{"formula": "ZnHgCdSe3", "sg": "Imm2", "xc": "AM05", "remark": "doubtful: it includes the strain energy of another functional's geometry", "ΔHf [eV/atom]": -0.5}
{"formula": "Cd4Se3Te", "sg": "Cm", "xc": "GGA-PBEsol", "ΔHf [eV/atom]": -0.4}
{"formula": "ZnPb2Se3", "sg": "Immm", "xc": "GGA-PBE", "ΔHf [eV/atom]": -0.5}
{"formula": "Ga3In5Te8", "sg": "C2", "xc": "SevenNet-l3i5 (machine-learned potential)", "ΔHf [eV/atom]": -0.3}
{"formula": "CrNbP8", "sg": "C2", "xc": "PET-OMat-S (machine-learned potential)", "ΔHf [eV/atom]": -0.3}
{"formula": "Sn4Ge4SeTe7", "sg": "Cm", "xc": "PET-MAD-S 1.6 (machine-learned potential)", "ΔHf [eV/atom]": -0.2}
{"formula": "Ga2Co3Y", "sg": "P6/mmm", "xc": "GGA-PBE", "ΔHf [eV/atom]": -0.4}
{"formula": "AlGaAsSb", "sg": "P3m1", "xc": "GGA-PBEsol", "ΔHf [eV/atom]": -0.2}